| compound | symmetry | case | functional | remark | result |
|---|---|---|---|---|---|
| CdZn3O4 | P-4m2, tetragonal | - | BLYP | - | energy of formation -1.62 eV/atom |
| CoPtSi4 | P4/mmm, tetragonal | - | DFT (LDA) | without LO-TO splitting | top optical phonon 424 cm-1 |
| Hf2WIn | P4/mmm, tetragonal | - | DFT (PBEsol) | - | lowest optical phonon at the zone centre (negative if imaginary) 99.85 cm⁻¹ |
| NaLi2As | R3m | - | SG4 | - | lowest optical phonon at the zone centre (negative if imaginary) 107.8 cm⁻¹ |
| Ta5Zr | Cmmm, orthorhombic | fixed Ta5Nb cell | hybrid DFT (HSE06) | - | density of states within about 0.2 eV of the Fermi level 1.080 states/eV per atom |
| In4P3As | P3m1, trigonal | +2.4% axial strain in the [0001] direction | hybrid DFT (HSE06) | - | volume 26.7 Å³/atom |
| RhAsSe | P213, cubic | - | HISS | - | calculated band gap 1.93 eV |
| NiAlP | F-43m, cubic | - | DFT (PBEsol) | without LO-TO splitting | top optical phonon 320 cm-1 |
| B4P3N | Imm2, orthorhombic | - | rVV10 | doubtful: the cell and its end members may not have kept one structure | energy of mixing from BN and BP in the Fmm2 structure 175.4 meV/atom |
| GdCuO2 | P63/mmc | -3% biaxial strain in the (0001) plane | DFT (r2SCAN) | - | largest spin moment on one atom 6.906 μB; energy relative to the unstrained cell 17.61 meV/atom; mean in-plane stress, positive in tension -6.069 GPa |
| NbPt2Cu | P4/mmm, tetragonal | - | HISS | - | volume 14.8 Å³/atom |
| MoPt2Au | P4/mmm | - | OFR2 | - | energy of formation -0.24 eV/atom |
| Li2CuPS4 | I-4, tetragonal | - | hybrid DFT (HSE06) | - | calculated band gap 3.39 eV |
| Ca2Sn3O8 | C2/m, monoclinic | +2% axial strain in the [010] direction | DD-r2SCANH | - | calculated smallest direct gap 5.907 eV |
| Hg5SSe3Te | Imm2, orthorhombic | - | Stillinger-Weber (force field) | - | volume 28.5 Å³/atom |
| TaTiGe2 | P2/m, monoclinic | - | r2SCAN+SOC | - | density of states within about 0.2 eV of the Fermi level 0.467 states/eV per atom; mean Fermi velocity 4.922 10⁵ m/s |
| Rb2CdF4 | I4/mmm | - | DFT (r2SCAN) | - | lowest optical phonon at the zone centre (negative if imaginary) 56.29 cm⁻¹ |
| MgHfN2 | I-42d, tetragonal | - | DFT (PBEsol) | - | lowest optical phonon at the zone centre (negative if imaginary) 157.2 cm⁻¹; mean electronic relative permittivity 5.835; long-wavelength refractive index (mean over directions) 2.416; birefringence (extraordinary less ordinary index) 0.103 |
| Hf3Se4Te2 | P3m1, trigonal | - | optPBE-vdW | - | volume 28.1 Å³/atom |
| ZnCdSe2 | P-4m2, tetragonal | - | PET-OMAD-S+D3(BJ) (machine-learned potential) | - | energy of mixing from ZnSe and CdSe in the F-43m structure 11.23 meV/atom |
| Ta5Nb2 | R-3m | - | DFT (PBEsol) | - | volume 17.6 Å³/atom |
| RbIrS2 | R-3m, rhombohedral | - | DFT (PBEsol) | - | energy of formation -0.75 eV/atom |
| HfNb2VC4 | P4/mmm | - | DFT (PBEsol) | - | elastic constant C33 653.8 GPa; elastic constant C44 178.5 GPa; Poisson's ratio (Hill average) 0.212; longitudinal speed of sound in a polycrystal 8.065 km/s; transverse speed of sound in a polycrystal 4.873 km/s; elastic Debye temperature 725.3 K |
| TaZn7 | Fm-3m, cubic | - | rSCAN | - | density of states within about 0.2 eV of the Fermi level 0.257 states/eV per atom |